First-principles data

## Ru [#225], relaxed [111] tensile loading at a fixed hydrostatic pressure of 4 GPa, with the pressurized crystal as the stress and strain reference
r²SCAN results
remark: past the first instability in r2SCAN
relative change in volume ΔV/V0 under 5% tensile strain: 3.3 %
relative change in volume ΔV/V0 under 7.5% tensile strain: 5.0 %
relative change in volume ΔV/V0 under 10% tensile strain: 6.8 %
relative change in volume ΔV/V0 under 12.5% tensile strain: 8.5 %
relative change in volume ΔV/V0 under 15% tensile strain: 10.3 %
relative change in volume ΔV/V0 under 17.5% tensile strain: 11.9 %